a single Ti adatom on Cu(110) by transition-state theory on RPBE with r2SCAN+rVV10's prefactor (remark: the same calculation in r2SCAN+rVV10 missed its lab check on barriers; the adatom is metastable, as it's lower once it enters or rearranges the surface) → jump rate per path in the next-easiest direction after the easiest at 25 °C 7.9e-13 s⁻¹, jump rate per path in the next-easiest direction after the easiest at 100 °C 7.5e-08 s⁻¹, jump rate per path in the next-easiest direction after the easiest at 250 °C 0.036 s⁻¹, jump rate per path in the next-easiest direction after the easiest at 400 °C 51 s⁻¹
single Pd adatom on uncoated GaN(10$\bar{1}$0) by transition-state theory on PBEsol with r2SCAN+rVV10's prefactor (remark: the same calculation in r2SCAN+rVV10 missed its lab check on barriers) → jump rate per path in the next-easiest direction after the easiest at 25 °C 0.83 s⁻¹, jump rate per path in the next-easiest direction after the easiest at 100 °C 260 s⁻¹, jump rate per path in the next-easiest direction after the easiest at 250 °C 180000 s⁻¹, jump rate per path in the next-easiest direction after the easiest at 400 °C 6.7e+06 s⁻¹